{"formula": "gas-phase dissociative electron attachment e⁻ + Ru(EtCp)(dmpd) → Ru(dmpd)⁻ + EtCp", "case": "dmpd: 2,4-dimethylpentadienyl", "xc": "r2SCAN-D4//ωB97X-D3(BJ)", "remark": "not checked against measurements", "Eth (thermochemical, 0 K) [eV]": 4.49}
{"formula": "two-atom system of uncharged Ba and W in free space", "case": "lowest-lying state found, central collision (b = 0), energy in the centre-of-mass frame", "xc": "scalar-relativistic CCSD(T)", "remark": "not checked against measurements; lacks spin-orbit coupling, which matters here", "distance of closest approach at 10 eV [Å]": 1.783, "distance of closest approach at 30 eV [Å]": 1.555, "distance of closest approach at 100 eV [Å]": 1.273}
{"formula": "CH₂CHCH₂/RhSi(011) adlayer system with Si termination (MnP-type, b < a < c)", "case": "periodic surface cell of 1.58 square nanometres", "xc": "rev-vdW-DF2", "remark": "not checked against measurements; a forced packing, past saturation", "E_form per adsorbate (mean, 8.2 nm⁻², reference states CH₄(g), H₂(g)) [eV]": 3.54}
{"formula": "initially clean, siloxane-terminated α-quartz SiO₂(0001) with 7.0 O/nm² replaced by F (2 F per O)", "case": "in-plane supercell area: 1.44 nm2", "xc": "r2SCAN+rVV10", "remark": "a rebuilt layer, which a real surface needn't reach", "no. of broken back bonds (whole cell)": 11}
{"formula": "amorphous Ga2O3", "case": "O atom (bonded to 4 Ga; to 3 Ga without the defect; 3.78 Å from the defect) at interstitial H (charge -1; as a hydroxyl; nearest metals Ga at 2.2 Å, Ga at 2.7 Å, Ga at 3.0 Å, Ga at 3.2 Å and Ga at 3.3 Å)", "xc": "DFT-r2SCAN", "remark": "such values missed their lab check; a learned potential made the glass; metals trap two of the electrons, and in HSE06 such forms are almost never as stable as charge +1; includes a lasting rearrangement of the glass", "¹⁷O NMR quadrupolar coupling parameter C_Q [MHz]": 3.93, "electric-field-gradient (EFG) asymmetry η": 0.59}
{"formula": "third transition state for Si–O bond cleavage in Si(OSiH₃)(OH)₂-OSiH₃ (SiO₂ cluster model) by HF in water", "case": "6 further explicit waters, etchant at 1 mol/L, associative path; at this point: Si-O breaks", "xc": "ωB97M-V/SMD//B3LYP-D4", "bond order (Wiberg) of the Si–O linkage to the departing fragment": 0.22, "net atomic charge of the silicon centre from intrinsic atomic orbitals [e]": 1.94, "IAO partial charge of the leaving oxygen atom [e]": -0.88}
{"formula": "Ni at the Σ9 (221)[1-10] symmetric tilt grain boundary in fcc Rh", "case": "one solute atom per 0.87 nm²", "xc": "DFT-r2SCAN", "remark": "this method missed its lab check", "E_seg,min (from a bulk Rh substitutional site, negative if bound) [eV]": -0.10}
{"formula": "reaction Ni(acac)* → Ni(CH3C(O)CHC(CH2)O)* + H* on Si-terminated NiSi2(111)", "case": "acac: acetylacetonate", "xc": "optB88-vdW//rev-vdW-DF2", "remark": "the same calculation in rev-vdW-DF2 missed its lab check; the barrier may be far too high, as the path may not begin at the reactant's lowest pose", "activation barrier relative to the adsorbed reactant [eV]": 1.33}
{"formula": "monoclinic InGaZnO₄", "sg": "P2/m", "case": "oxygen–zinc divacancy (Va_O–Va_Zn), cation-ordered model, O sublattice site surrounded by 2 Ga + 2 Zn at 1.99 Å on average, spin moment 0 μB at charge +2 and 1 μB at charge +1, higher-energy local minimum at charge +1", "xc": "DFT-r2SCAN", "remark": "one charge is never the lowest (negative U); one charge would lose its carrier to a band; from an extrapolated curve; such barriers missed their lab check, and real ones can be far lower", "ΔEb for electron capture, q = +2 (classical, from potential energy curves along the configuration coordinate) [eV]": 0.30, "activation barrier for capture of an electron at charge +2, Marcus model [eV]": 0.32, "classical hole-capture energy barrier from the crossing of the configuration-coordinate curves, initial charge +1 [eV]": 0.09, "Eb (Marcus), hole capture, q = +1 [eV]": 0.15}
{"formula": "a-InGaZnO (In:Ga:Zn = 1:4:1)", "case": "Ga atom (bonded to 5 O; 3.44 Å from the defect) at interstitial H (charge -1; as H on metal; nearest metals Zn at 1.6 Å, Ga at 1.8 Å, Ga at 2.7 Å, Ga at 3.4 Å and Ga at 3.4 Å)", "xc": "HSE06 on r2SCAN geometries", "remark": "such values missed their lab check; a learned potential made the glass; usually not the lowest form at this charge", "⁷¹Ga quadrupole coupling constant (C_Q) [MHz]": 12.2}
{"formula": "4H-SiC(0001), with one H on each top Si atom", "case": "etch step (*C)3SiH + HF(g) + H2O(g) → (*C)3SiF + H2(g) + H2O(g) (HF replacing H, with H2O as the proton's relay), 0.98 nm² cell", "xc": "r2SCAN+rVV10", "remark": "on the hexagonally stacked one of this polytype's two terraces", "calculated band gap of the thin slab before the reaction step, including surface states [eV]": 2.84, "calculated band gap of the thin slab at the transition state, including surface states [eV]": 2.80, "calculated Eg (thin slab with surface states, after the step, any gaseous product desorbed) [eV]": 2.82}
{"formula": "amorphous In-Ga-O with In:Ga = 2:1", "case": "In atom (bonded to 5 O; to 6 O without the defect; 3.60 Å from the defect) at an O vacancy (charge +2; the missing O was bonded to 1 In and 2 Ga; nearest metals Ga at 2.1 Å, In at 2.4 Å, Ga at 2.6 Å, In at 3.3 Å and In at 3.3 Å)", "xc": "DFT-r2SCAN", "remark": "not checked against measurements; a learned potential made the glass; without the cell's charged background, about 0.2 eV higher per unit of positive charge; with the core hole its sign may differ", "initial-state ΔBE(In 1s) vs. the In mean in the defect-free film [eV]": 0.35, "In 1s binding energy shift in the initial-state approximation, relative to the same atom without the defect [eV]": -0.03}
{"formula": "CH₃O/RuSi(110), CsCl-type, Ru/Si-terminated surface", "case": "periodic surface cell of 0.97 square nanometres", "xc": "rev-vdW-DF2", "Φ at 1.0 adsorbates per nm² [eV]": 4.93, "mean Bader charge per adsorbate at 1.0 per nm² [e]": -0.81, "Φ at 2.1 adsorbates per nm² [eV]": 4.37, "mean Bader charge per adsorbate at 2.1 per nm² [e]": -0.79, "Φ at 4.1 adsorbates per nm² [eV]": 3.92, "mean Bader charge per adsorbate at 4.1 per nm² [e]": -0.79}
{"formula": "wurtzite AlN doped with Hf (18.8% of cation sites), charge-compensated by cation vacancies (6.25% of cation sites)", "case": "no applied stress, one quasirandom Al₃₆Hf₉N₄₈ supercell, lowest-energy route found for polarity inversion of 48 f.u., path unconstrained", "xc": "DFT (LDA)", "remark": "not checked against measurements", "polarization reversal barrier [meV per formula unit]": 55.6}
{"formula": "amorphous In-Ga-Zn oxide (In:Ga:Zn = 3:1:1)", "case": "O atom (bonded to 2 In and 1 Zn; to 3 In and 1 Zn without the defect; 3.28 Å from the defect) at an O vacancy (charge 0; the missing O was bonded to 3 In and 1 Ga; nearest metals Ga at 1.6 Å, In at 1.8 Å, In at 2.4 Å, In at 2.7 Å and In at 3.4 Å)", "xc": "DFT-r2SCAN", "remark": "such values missed their lab check; a learned potential made the glass", "¹⁷O NMR quadrupolar coupling parameter C_Q [MHz]": 3.25, "electric-field-gradient (EFG) asymmetry η": 0.54}
{"formula": "bare Cu(111)", "case": "Cl atom (bonded to 3 Cu of the surface; one of 2 alike) of reacted CCl4 (split into CCl2 (on Cu) and 2 × Cl (on Cu)), coverage 1.14 per nm²", "xc": "r2SCAN on r2SCAN+rVV10 geometries", "remark": "other products may be lower", "initial-state Bader charge of Cl (no core hole) [e]": -0.54, "atoms-in-molecules (AIM) charge on Cl with the core vacancy present and its charge counted [e]": -0.02, "gain in QTAIM electron population of the adsorbate due to the core hole (exaggerates the charge transfer)": 0.60}
{"formula": "gas-phase reaction MoF2Cl3 → MoF2Cl2 + Cl", "xc": "a collision-limit estimate on CCSD(T)//PBE0-D3(BJ)", "remark": "not checked against measurements", "upper bound on log10(k∞/s⁻¹) at 200 °C": -6.3, "upper bound on log10(k∞/s⁻¹) at 300 °C": -2.2, "upper bound on log10(k∞/s⁻¹) at 400 °C": 0.7}
{"formula": "a 4-layer stack of InSe in AbbA CaaC AccA CaaC stacking", "case": "sites lettered from the bottom, anions in capitals", "xc": "rev-vdW-DF2", "remark": "not checked against measurements", "energy of the valence band top measured from the vacuum level above [eV]": -5.653, "E_CBM w.r.t. the vacuum above the top surface [eV]": -5.028}
{"formula": "wurtzite ZnO", "sg": "P63mc", "case": "Nb on Zn's site, charge +3, no free-carrier scattering, 1e20 defects/cm³", "xc": "r2SCAN + T-matrix and Boltzmann transport", "remark": "this method missed its lab check on dopants that give free carriers; the defect's scattering is probably a little low; the change in the bonds probably reaches beyond the atoms calculated", "mean defect-induced phonon scattering rate at 1.5 THz [ns⁻¹]": 27, "mean defect-induced phonon scattering rate at 2 THz [ns⁻¹]": 70, "mean defect-induced phonon scattering rate at 3 THz [ns⁻¹]": 110, "mean defect-induced phonon scattering rate at 4 THz [ns⁻¹]": 100}
{"formula": "a free-standing (111) film of 5 cation layers cut from cubic (Fm-3m) HfO2", "case": "at +1.5% biaxial strain, bare, held to its symmetry", "xc": "r2SCAN+rVV10", "remark": "not checked against measurements; keeps its phase only while its symmetry is held", "average surface M–O_3c bond length [Å]": 2.22, "mean Bader charge of 3-coordinate oxygen at the surface [e]": -1.35, "average surface M–O_4c bond length [Å]": 2.18, "mean Bader charge of 4-coordinate oxygen at the surface [e]": -1.35}
{"formula": "bare (100)-oriented silicon surface with asymmetric dimers in a primitive (2×2) pattern", "case": "surface Si atom (bonded to 3 Si, and to C of the adsorbate; 0.5 Å below the adsorbate-free surface's top heavy atom) beside intact adsorbed Mo(CO)6, adsorbed at a surface density of 0.85 × 10¹⁴ per cm²", "xc": "r2SCAN ΔSCF on r2SCAN+rVV10 geometries", "remark": "its lab check passed, but had no case like this; at best metastable, as a reacted form is lower", "Si 2p3/2 binding energy (referenced to the vacuum level of the adsorbate-free surface, calibrated to one measured line) [eV]": 104.27, "ΔBE(Si 2p3/2) vs. the substrate peak [eV]": 0.03, "Si 2p3/2 core-level shift excluding final-state screening, relative to the same line of the substrate [eV]": -0.02, "final-state contribution to the Si 2p3/2 core-level shift relative to the substrate peak [eV]": 0.05}
{"formula": "m-ZrO₂", "case": "titanium dopant on a zirconium site (Ti_Zr), charge +1, spin 1/2, about C1 symmetry, nucleus: O with 3 Zr at 2.03 to 2.21 Å, 2.78 Å from the atom with the most spin", "xc": "DFT-HSE06", "remark": "a lower, rearranged state exists", "net p-electron spin within the atom's projector augmented-wave sphere [electrons]": 0.033}
{"formula": "P21/c monoclinic phase of HfO₂ with Ba dopants at 3.12% of cation sites and charge-neutralizing O vacancies at 1.56% of sites", "case": "εxx = εyy = +1% referred to the polar phase's (001) plane, this phase's own lowest-energy orientation, one SQS realization, Hf₃₁BaO₆₃", "xc": "DFT (LDA)", "remark": "not checked against measurements", "shortest edge length of the pseudo-cubic unit cell [Å]": 5.028, "bpc (apc ≤ bpc ≤ cpc) [Å]": 5.177, "largest of the three pseudocubic cell lengths [Å]": 5.254}
{"formula": "a-InGaZnO (In:Ga:Zn = 5:1:6)", "case": "O atom (bonded to 2 In and 1 Zn; 3.90 Å from the defect) at interstitial H (charge +1; as a hydroxyl; nearest metals Zn at 2.4 Å, Zn at 2.4 Å, In at 2.5 Å, Zn at 2.8 Å and In at 2.9 Å)", "xc": "HSE06 on r2SCAN geometries", "remark": "such values missed their lab check; a learned potential made the glass", "¹⁷O NMR quadrupolar coupling parameter C_Q [MHz]": 4.59}